Crystal & Symmetry & expt. & Theory & Remark & Calculated bandgap energy [eV] \\
\hline
orthorhombic Sb2S5 & Ama2 & - & HSE06 & - & 1.8 \\
Pt2InAs & P-6m2 & - & r²SCAN+rVV10 & - & 0.0 \\
Al3VO7 & R3m & - & HSE06 & - & 4.9 \\
rhombohedral IrAlSi6 & R-3 & - & HSEsol & - & 0.8 \\
monoclinic Y3SbTe6 & C2/m & - & HSE06 & - & 1.8 \\
Ti2O3F2 & Immm & - & HSE06 & - & 3.9 \\
dittmarite-type KMgPO4·H2O & - & - & r2SCAN & - & 5.8 \\
triclinic CsSbTeSe3 & P-1 & - & r²SCAN+rVV10 & - & 1.1 \\
cubic ScSb & F-43m & - & r²SCAN+rVV10 & - & 1.7 \\
rhombohedral SnBiAsS & R3m & - & HSE06 & without spin-orbit coupling & 0.2 \\
hexagonal Ta2WC3 & P63/mmc & - & r2SCAN & - & 0.0 \\
tetragonal Sr10Mg5W3Mo2O30 & I4/m & - & DD-r²SCANH with spin-orbit coupling & - & 4.5 \\
lithiowodginite (LiTa3O8) & - & - & HSE06 & - & 5.0 \\
CsLiAlF5 & Imma & - & HSE06 & - & 9.0 \\
monoclinic Y2MgZrS6 & P21/c & - & HSE06 & - & 2.4 \\
tetragonal Cu2Ga3AsSe2S2 & I-4m2 & - & r2SCAN & - & 0.4 \\
rhombohedral Ca3Bi2Te6 & R-3m & - & r²SCAN+rVV10 & - & 1.1 \\
monoclinic BaBi3 & C2/m & - & HSE06 & - & 0.0 \\
orthorhombic FeSe2 & - & band gap 1.0 eV (orthorhombic) & HSE06 & - & 1.6 \\
MgSnVO3F3 & P21 & - & r²SCANh & - & 2.2 \\
SiTe2 & I-42d & - & HSE06 & - & 1.6 \\
CdTeO3 & Pbca & CdTeO3 (phase not stated): band gap 3.9 eV (direct) & HSE06 & - & 3.5 \\
monoclinic Pb2HfTiO6 & P21/c & - & HSE06 & - & 3.5 \\
trigonal SrGeSi4 & P-3m1 & - & r2SCAN & - & 0.0 \\